First-principles data

Calculations on V_O + 2 H near the a-Al₂O₃/a-SiO₂ interface (in the amorphous Al₂O₃, 5.2 Å away from interface 1) with DFT (r2SCAN) (remark: one site in one model; this method missed its lab check) yield a O-H bond length (charge state +2) of 1.021 Å, a harmonic O-H stretch wavenumber (charge state +2) of 2620 cm-1, an anharmonic O-H stretch wavenumber (charge state +2) of 2154 cm-1, a harmonic O-D stretch wavenumber (charge state +2) of 1907 cm-1 and an anharmonic O-D stretch wavenumber (charge state +2) of 1650 cm-1.